* amorphous InGaZnO4 (cooled at 3 K/ps), Ga atom (bonded to 4 O; 3.21 Å from the defect) at interstitial H (charge -1; as a hydroxyl; nearest metals Ga at 2.4 Å, In at 2.7 Å, Ga at 2.7 Å, In at 2.9 Å and Ga at 3.2 Å): r²SCAN (remark: not checked against measurements; a learned potential made the glass; it may ionize in a larger cell; metals trap two of the electrons, and in HSE06 such forms are almost never as stable as charge +1; without the cell's charged background, about 0.2 eV higher per unit of positive charge; with the core hole its sign may differ) initial-state chemical shift of the Ga 1s binding energy from its mean in the defect-free film 0.29 eV, initial-state chemical shift of the Ga 1s XPS binding energy from the same atom's defect-free value -0.12 eV
* amorphous indium gallium zinc oxide with an atomic ratio of In:Ga:Zn = 1:4:1, Ga atom (bonded to 4 O; 2.93 Å from the defect) at an O vacancy holding two H (charge 0; as two H on metals; the missing O was bonded to 1 In and 2 Ga; nearest metals Ga at 2.1 Å, Ga at 2.4 Å, In at 2.5 Å, Ga at 2.9 Å and Ga at 3.3 Å): r²SCAN (remark: not checked against measurements; a learned potential made the glass; with the core hole its sign may differ) initial-state chemical shift of the Ga 1s binding energy from its mean in the defect-free film -0.06 eV, initial-state chemical shift of the Ga 1s XPS binding energy from the same atom's defect-free value -0.05 eV
* a-Ga₂O₃, Ga atom (bonded to 5 O; to 4 O without the defect; 2.57 Å from the defect) at interstitial H (charge -1; as H on metal; nearest metals Ga at 1.6 Å, Ga at 2.5 Å, Ga at 2.6 Å, Ga at 2.8 Å and Ga at 3.7 Å): r²SCAN (remark: not checked against measurements; a learned potential made the glass; usually not the lowest form at this charge; includes a lasting rearrangement of the glass; without the cell's charged background, about 0.2 eV higher per unit of positive charge; with the core hole its sign may differ) initial-state chemical shift of the Ga 1s binding energy from its mean in the defect-free film 0.07 eV, initial-state chemical shift of the Ga 1s XPS binding energy from the same atom's defect-free value -0.25 eV
* amorphous indium gallium zinc oxide with an atomic ratio of In:Ga:Zn = 1:2:1, Ga atom (bonded to 4 O; 3.37 Å from the defect) at an O vacancy (charge 0; the missing O was bonded to 3 Ga; nearest metals Ga at 1.5 Å, Ga at 1.7 Å, Ga at 2.6 Å, Ga at 3.4 Å and Zn at 3.4 Å): r²SCAN (remark: not checked against measurements; a learned potential made the glass; with the core hole its sign may differ) initial-state chemical shift of the Ga 1s binding energy from its mean in the defect-free film -0.25 eV, initial-state chemical shift of the Ga 1s XPS binding energy from the same atom's defect-free value 0.02 eV
* amorphous indium gallium zinc oxide with an atomic ratio of In:Ga:Zn = 1:3:6, Ga atom (bonded to 4 O; 3.63 Å from the defect) at an O vacancy holding two H (charge +2; as one H on metal and a hydroxyl; the missing O was bonded to 1 Ga and 3 Zn; nearest metals Ga at 1.8 Å, Zn at 2.1 Å, Zn at 2.3 Å, Zn at 2.8 Å and Zn at 3.3 Å): r²SCAN (remark: not checked against measurements; a learned potential made the glass; the structure isn't a minimum in HSE06; without the cell's charged background, about 0.2 eV higher per unit of positive charge; with the core hole its sign may differ) initial-state chemical shift of the Ga 1s binding energy from its mean in the defect-free film -0.14 eV, initial-state chemical shift of the Ga 1s XPS binding energy from the same atom's defect-free value -0.06 eV
* amorphous indium gallium zinc oxide with an atomic ratio of In:Ga:Zn = 1:3:2, Ga atom (bonded to 4 O; 3.75 Å from the defect) at an O vacancy holding one H (charge +1; as H on metal; the missing O was bonded to 2 In, 1 Ga and 1 Zn; nearest metals Ga at 1.7 Å, In at 2.1 Å, In at 2.6 Å, Zn at 2.6 Å and Ga at 3.7 Å): r²SCAN (remark: not checked against measurements; a learned potential made the glass; without the cell's charged background, about 0.2 eV higher per unit of positive charge; with the core hole its sign may differ) initial-state chemical shift of the Ga 1s binding energy from its mean in the defect-free film 0.26 eV, initial-state chemical shift of the Ga 1s XPS binding energy from the same atom's defect-free value 0.09 eV
* amorphous Ga-Zn oxide (Ga:Zn = 1:1), Ga atom (with a share of the trapped electrons; neighbours O at 1.82, 1.87 and 1.99 Å; nearest metal Zn at 2.62 Å; 1.5 Å from the defect) at an O vacancy holding one H (charge -1; as H on metal; the missing O was bonded to 1 Ga and 3 Zn; nearest metals Ga at 1.5 Å, Zn at 1.7 Å, Zn at 1.8 Å, Zn at 2.0 Å and Ga at 3.3 Å): r²SCAN (remark: not checked against measurements; a learned potential made the glass; metals trap two of the electrons, and in HSE06 such forms are almost never as stable as charge +1; without the cell's charged background, about 0.2 eV higher per unit of positive charge; with the core hole its sign may differ) initial-state chemical shift of the Ga 1s binding energy from its mean in the defect-free film 0.01 eV, initial-state chemical shift of the Ga 1s XPS binding energy from the same atom's defect-free value 0.22 eV
* In-Ga-O in the amorphous phase (In:Ga at. ratio 1:1), Ga atom (bonded to 4 O; 3.97 Å from the defect) at an O vacancy holding two H (charge 0; as two H on metals; the missing O was bonded to 1 In and 2 Ga; nearest metals Ga at 1.9 Å, Ga at 2.0 Å, In at 2.2 Å, In at 3.2 Å and Ga at 3.2 Å): r²SCAN (remark: not checked against measurements; a learned potential made the glass; with the core hole its sign may differ) initial-state chemical shift of the Ga 1s binding energy from its mean in the defect-free film -0.04 eV, initial-state chemical shift of the Ga 1s XPS binding energy from the same atom's defect-free value 0.02 eV
* amorphous In-Ga-Zn oxide (In:Ga:Zn = 1:1:2), Ga atom (with a share of the trapped electrons; neighbours O at 1.88, 1.92 and 1.92 Å; nearest metal Ga at 2.56 Å; 1.55 Å from the defect) at an O vacancy (charge 0; the missing O was bonded to 1 In and 2 Ga; nearest metals Ga at 1.5 Å, Ga at 1.6 Å, In at 2.3 Å, Zn at 3.1 Å and Ga at 3.4 Å): r²SCAN (remark: not checked against measurements; a learned potential made the glass; with the core hole its sign may differ) initial-state chemical shift of the Ga 1s binding energy from its mean in the defect-free film 0.41 eV, initial-state chemical shift of the Ga 1s XPS binding energy from the same atom's defect-free value 0.28 eV
* amorphous Ga-Zn oxide (Ga:Zn = 2:1), Ga atom (with a share of the trapped electrons; neighbours O at 1.84, 1.93 and 1.99 Å; nearest metal Ga at 2.61 Å; 1.45 Å from the defect) at an O vacancy (charge 0; the missing O was bonded to 3 Ga; nearest metals Ga at 1.4 Å, Ga at 1.6 Å, Ga at 2.3 Å, Ga at 3.4 Å and Zn at 3.4 Å): r²SCAN (remark: not checked against measurements; a learned potential made the glass; with the core hole its sign may differ) initial-state chemical shift of the Ga 1s binding energy from its mean in the defect-free film 0.16 eV, initial-state chemical shift of the Ga 1s XPS binding energy from the same atom's defect-free value -0.06 eV
* In-Ga-O in the amorphous phase (In:Ga at. ratio 1:2), Ga atom (bonded to 6 O; 3.72 Å from the defect) at an O vacancy (charge 0; the missing O was bonded to 2 In and 1 Ga; nearest metals Ga at 1.6 Å, In at 1.9 Å, In at 2.4 Å, Ga at 3.0 Å and Ga at 3.4 Å): r²SCAN (remark: not checked against measurements; a learned potential made the glass; with the core hole its sign may differ) initial-state chemical shift of the Ga 1s binding energy from its mean in the defect-free film -0.24 eV, initial-state chemical shift of the Ga 1s XPS binding energy from the same atom's defect-free value 0.17 eV
* In-Ga-O in the amorphous phase (In:Ga at. ratio 2:1), Ga atom (bonded to 4 O; 3.05 Å from the defect) at an O vacancy holding one H (charge +1; as H on metal; the missing O was bonded to 1 In and 2 Ga; nearest metals Ga at 2.1 Å, Ga at 2.5 Å, In at 3.1 Å, Ga at 3.2 Å and Ga at 3.6 Å): r²SCAN (remark: not checked against measurements; a learned potential made the glass; without the cell's charged background, about 0.2 eV higher per unit of positive charge; with the core hole its sign may differ) initial-state chemical shift of the Ga 1s binding energy from its mean in the defect-free film -0.06 eV, initial-state chemical shift of the Ga 1s XPS binding energy from the same atom's defect-free value 0.04 eV
* amorphous indium gallium zinc oxide with an atomic ratio of In:Ga:Zn = 4:2:3, Ga atom (bonded to 5 O; 3.33 Å from the defect) at an O vacancy holding two H (charge +2; as one H on metal and a hydroxyl; the missing O was bonded to 3 In and 1 Zn; nearest metals In at 2.0 Å, Zn at 2.1 Å, In at 2.3 Å, In at 2.7 Å and Ga at 3.1 Å): r²SCAN (remark: not checked against measurements; a learned potential made the glass; without the cell's charged background, about 0.2 eV higher per unit of positive charge; with the core hole its sign may differ) initial-state chemical shift of the Ga 1s binding energy from its mean in the defect-free film 0.49 eV, initial-state chemical shift of the Ga 1s XPS binding energy from the same atom's defect-free value 0.32 eV
* amorphous indium gallium zinc oxide with an atomic ratio of In:Ga:Zn = 2:1:1, Ga atom (bonded to 5 O; 3.15 Å from the defect) at an O vacancy holding two H (charge +2; as one H on metal and a hydroxyl; the missing O was bonded to 3 In; nearest metals In at 1.9 Å, In at 2.1 Å, In at 2.3 Å, In at 3.1 Å and Ga at 3.3 Å): r²SCAN (remark: not checked against measurements; a learned potential made the glass; without the cell's charged background, about 0.2 eV higher per unit of positive charge; with the core hole its sign may differ) initial-state chemical shift of the Ga 1s binding energy from its mean in the defect-free film 0.33 eV, initial-state chemical shift of the Ga 1s XPS binding energy from the same atom's defect-free value 0.13 eV
* amorphous indium gallium zinc oxide with an atomic ratio of In:Ga:Zn = 3:1:2, Ga atom (bonded to 4 O; 2.72 Å from the defect) at interstitial H (charge +1; as a hydroxyl; nearest metals Ga at 2.7 Å, In at 2.8 Å, In at 2.8 Å, In at 2.8 Å and Zn at 2.9 Å): r²SCAN (remark: not checked against measurements; a learned potential made the glass; includes a lasting rearrangement of the glass; without the cell's charged background, about 0.2 eV higher per unit of positive charge; with the core hole its sign may differ) initial-state chemical shift of the Ga 1s binding energy from its mean in the defect-free film 0.04 eV, initial-state chemical shift of the Ga 1s XPS binding energy from the same atom's defect-free value -0.22 eV